Simulation summary

According to LAK on r2SCAN geometries, a Zn atom (bonded to 4 O; 3.96 Å from the defect) at an O vacancy holding two H (charge +2; as one H on metal and a hydroxyl; the missing O was bonded to 3 In; nearest metals In at 2.1 Å, In at 2.2 Å, In at 2.9 Å, Zn at 3.5 Å and In at 3.6 Å) in amorphous ternary oxide containing indium and zinc in a mole ratio of 1 to 5 (remark: such values missed their lab check; a learned potential made the glass) has a ⁶⁷Zn NQCC (C_Q) of -5.1 MHz.

At the DFT-r2SCAN level, a Zn atom (bonded to 3 O and 1 H; to 4 O without the defect; 1.65 Å from the defect) at interstitial H (charge -1; as H on metal; nearest metals Zn at 1.6 Å, Zn at 1.6 Å, In at 2.7 Å, Zn at 3.1 Å and Zn at 3.2 Å) in amorphous oxide with a metal composition of In:Ga:Zn = 1:3:6 (remark: such values missed their lab check; a learned potential made the glass; usually not the lowest form at this charge; includes a lasting rearrangement of the glass) shows a ⁶⁷Zn NQCC (C_Q) of -12.9 MHz and a quadrupole asymmetry parameter η of 0.55.

According to LAK on r2SCAN geometries, a Zn atom (bonded to 4 O; 2.62 Å from the defect) at interstitial H (charge -1; as H on metal; nearest metals Zn at 1.7 Å, In at 1.8 Å, Zn at 2.6 Å, Ga at 3.2 Å and Zn at 3.2 Å) in amorphous oxide with a metal composition of In:Ga:Zn = 1:1:4 (remark: such values missed their lab check; a learned potential made the glass; usually not the lowest form at this charge) has a ⁶⁷Zn NQCC (C_Q) of 21.0 MHz.

At the HSE06 on r2SCAN geometries level, a Zn atom (bonded to 4 O; 2.53 Å from the defect) at interstitial H (charge -1; as a hydroxyl; nearest metals Ga at 2.4 Å, Ga at 2.5 Å, Zn at 2.5 Å, Zn at 3.2 Å and In at 3.4 Å) in InGaZnO4 (amorphous, low density, 4.75 g/cm³) (remark: such values missed their lab check; a learned potential made the glass; metals trap two of the electrons, and in HSE06 such forms are almost never as stable as charge +1; includes a lasting rearrangement of the glass) shows a ⁶⁷Zn NQCC (C_Q) of 23.6 MHz.

At the DFT-r2SCAN level, a Zn atom (bonded to 4 O; 3.24 Å from the defect) at an O vacancy holding two H (charge +2; as one H on metal and a hydroxyl; the missing O was bonded to 2 In, 1 Ga and 1 Zn; nearest metals In at 1.6 Å, Ga at 2.4 Å, In at 2.5 Å, Zn at 2.8 Å and In at 3.7 Å) in amorphous In-Ga-Zn oxide (In:Ga:Zn = 4:1:1) (remark: such values missed their lab check; a learned potential made the glass) shows a ⁶⁷Zn NQCC (C_Q) of 33.6 MHz and a quadrupole asymmetry parameter η of 0.36.

According to LAK on r2SCAN geometries, a Zn atom (bonded to 4 O; 3.80 Å from the defect) at an O vacancy (charge +2; the missing O was bonded to 2 Ga and 2 Zn; nearest metals Ga at 1.8 Å, Ga at 2.4 Å, Zn at 2.5 Å, Zn at 2.8 Å and Zn at 2.8 Å) in amorphous ternary oxide containing gallium and zinc in a mole ratio of 1 to 1 (remark: such values missed their lab check; a learned potential made the glass; includes a lasting rearrangement of the glass) has a ⁶⁷Zn NQCC (C_Q) of -22.5 MHz.

According to DFT-r2SCAN, a Zn atom (bonded to 4 O; 3.74 Å from the defect) at an O vacancy holding one H (charge -1; as H on metal; the missing O was bonded to 1 Ga and 3 Zn; nearest metals Zn at 1.5 Å, Zn at 1.6 Å, Zn at 1.8 Å, Zn at 2.0 Å and Zn at 3.3 Å) in amorphous ternary oxide containing gallium and zinc in a mole ratio of 1 to 2 (remark: such values missed their lab check; a learned potential made the glass; metals trap two of the electrons, and in HSE06 such forms are almost never as stable as charge +1) has a ⁶⁷Zn NQCC (C_Q) of -20.9 MHz and a quadrupole asymmetry parameter η of 0.29.

At the DFT-r2SCAN level, a Zn atom (bonded to 5 O at 1.92 to 2.35 Å) in amorphous In-Ga-Zn oxide (In:Ga:Zn = 3:1:1) (defect-free, quenched sample 2) (remark: such values missed their lab check; a learned potential made the glass) shows a ⁶⁷Zn NQCC (C_Q) of -24.8 MHz and a quadrupole asymmetry parameter η of 0.26.

According to HSE06 on r2SCAN geometries, a Zn atom (bonded to 4 O; 3.82 Å from the defect) at interstitial H (charge +1; as a hydroxyl; nearest metals In at 2.6 Å, Ga at 2.6 Å, In at 2.7 Å, Ga at 2.8 Å and In at 2.8 Å) in amorphous oxide with a metal composition of In:Ga:Zn = 2:1:1 (remark: such values missed their lab check; a learned potential made the glass) has a ⁶⁷Zn NQCC (C_Q) of 24.9 MHz.

At the DFT-r2SCAN level, a Zn atom (bonded to 4 O at 1.92 to 2.05 Å) (the lower in coupling of 2 such) in amorphous ternary oxide containing indium and zinc in a mole ratio of 1 to 3 (non-defective cell, melt-quench realization 2) (remark: such values missed their lab check; a learned potential made the glass) shows a ⁶⁷Zn NQCC (C_Q) of -16.2 MHz and a quadrupole asymmetry parameter η of 0.88.

At the LAK on r2SCAN geometries level, a Zn atom (bonded to 4 O at 1.95 to 2.15 Å) in amorphous oxide with a metal composition of In:Ga:Zn = 1:1:2 (non-defective cell, melt-quench realization 3) (remark: such values missed their lab check; a learned potential made the glass) shows a ⁶⁷Zn NQCC (C_Q) of 26.7 MHz.

According to LAK on r2SCAN geometries, a Zn atom (bonded to 5 O; 3.58 Å from the defect) at interstitial H (charge -1; as H on metal; nearest metals Zn at 1.6 Å, Zn at 1.7 Å, Ga at 2.8 Å, Zn at 3.3 Å and Ga at 3.3 Å) in amorphous oxide with a metal composition of In:Ga:Zn = 2:1:2 (remark: such values missed their lab check; a learned potential made the glass; usually not the lowest form at this charge) has a ⁶⁷Zn NQCC (C_Q) of -23.0 MHz.